| Formula | Space group | Case | Theory | Remark | Result |
|---|---|---|---|---|---|
| rhombohedral Ba$_2$SrTeO$_6$ | R$\bar{3}$, rhombohedral | conduction-band electrons | r²SCAN+SOC | - | highest power factor over relaxation time (300 K) 5.5 ×10¹⁰ W/(m K² s); highest power factor over relaxation time (600 K) 16 ×10¹⁰ W/(m K² s); highest power factor over relaxation time (900 K) 27 ×10¹⁰ W/(m K² s) |
| orthorhombic YCuS$_2$ | P2$_1$2$_1$2$_1$, orthorhombic | conduction-band electrons | HSE06+SOC | - | highest power factor over relaxation time (with a coefficient of at least 100 microvolt per K, 300 K) 3.4 ×10¹⁰ W/(m K² s); highest power factor over relaxation time (with a coefficient of at least 100 microvolt per K, 600 K) 23 ×10¹⁰ W/(m K² s) |
| antifluorite Li$_2$S | Fm$\bar{3}$m, cubic | at 300 kelvin | r2SCAN | - | median free path (heat carriers) 17 nm; median speed (heat carriers) 4.1 km/s; median lifetime (heat carriers) 4.2 ps |
| cubic NaAg$_3$S$_2$ | Fd$\bar{3}$m, cubic | - | r2SCAN | without LO-TO splitting | top optical phonon 292 cm-1 |
| orthorhombic Zr$_6$ON$_2$ | Pnnm, orthorhombic | - | r2SCAN | - | plasma energy 2.3 eV; root mean square Fermi speed 0.22 ×10⁶ m/s; coupling weighted logarithmic mean phonon energy 23 meV; coupling weighted root mean square phonon energy 29 meV; lambda times mean square phonon energy 540 meV²; phonon energy below which half of lambda lies 21 meV |
| monoclinic Ba$_2$CaIn$_2$P$_4$ | C2/m, monoclinic | at 300 kelvin | r²SCAN+rVV10 | - | lattice thermal conductivity within one 100 nm grain (a) 1.3 W/(m K); lattice thermal conductivity within one 100 nm grain (b) 2.5 W/(m K); lattice thermal conductivity within one 100 nm grain (c) 1.1 W/(m K) |
| tetragonal AgMg$_2$InTe$_4$ | I$\bar{4}$2m, tetragonal | holes in the valence band | HSE06+SOC | - | Seebeck coefficient at 900 K (doping 1e+18 per cm³) 657 μV/K; Seebeck coefficient at 900 K (doping 1e+19 per cm³) 459 μV/K; Seebeck coefficient at 900 K (doping 1e+20 per cm³) 266 μV/K; Seebeck coefficient at 900 K (doping 1e+21 per cm³) 106 μV/K |
| cubic Tm$_2$Sn$_2$O$_7$ | Fd$\bar{3}$m, cubic | - | r2SCAN | - | highest phonon frequency 784 cm-1; mean phonon frequency 345 cm-1; Debye temperature of the mean phonon frequency 663 K; widest phonon gap 20 cm-1; zero point energy 64.2 meV/atom; isochoric specific heat at 298 K 0.309 J/(g K) |
| tetragonal In$_4$GeS$_3$ | I4/mmm, tetragonal | - | r2SCAN | - | mean on site force constant (In) 63 N/m; mean on site force constant (Ge) 89 N/m; mean on site force constant (S) 55 N/m |
| triclinic CoTi(PO$_4$)$_2$ | P$\bar{1}$, triclinic | - | r²SCAN+U | - | rms displacement at 298 K (Co, a) 0.086 Å; rms displacement at 298 K (Co, b) 0.093 Å; rms displacement at 298 K (Co, c) 0.089 Å; rms displacement at 298 K (Ti, a) 0.071 Å; rms displacement at 298 K (Ti, b) 0.066 Å; rms displacement at 298 K (Ti, c) 0.077 Å |
| orthorhombic Ag$_3$RhF$_8$ | C222, orthorhombic | - | r2SCAN | has imaginary modes; may be too low, without LO-TO splitting | highest phonon frequency 566 cm-1 |
| triclinic Ag$_2$AsPS$_4$ | P1, triclinic | at 300 kelvin | r²SCAN+rVV10 | - | lattice thermal conductivity (a) 1.0 W/(m K); lattice thermal conductivity (b) 0.95 W/(m K); lattice thermal conductivity (c) 1.6 W/(m K) |
| In2Ge2O7 | Fd-3m | - | r2SCAN | - | rms displacement along one axis at 0 K (In) 0.037 Å; rms displacement along one axis at 0 K (Ge) 0.032 Å; rms displacement along one axis at 0 K (O) 0.053 Å |
| monoclinic AgCr(SO$_4$)$_2$ | C2/m, monoclinic | - | r²SCAN+U | - | nearest neighbours (S–O) 1.44 Å; nearest neighbours (Cr–O) 1.95 Å; nearest neighbours (Ag–O) 2.42 Å |
| Mg2TaN3 | Cmc21 | - | r2SCAN | - | electronic permittivity 4.89; ionic permittivity 4.37; refractive index 2.21; birefringence 0.083; reflectance below the gap 0.142; electronic polarisability 10.7 Å³ per formula unit |
| rhombohedral CoTiF$_6$ | R$\bar{3}$, rhombohedral | - | r²SCAN+U | - | rms displacement along one axis at 0 K (Co) 0.043 Å; rms displacement along one axis at 0 K (Ti) 0.040 Å; rms displacement along one axis at 0 K (F) 0.066 Å |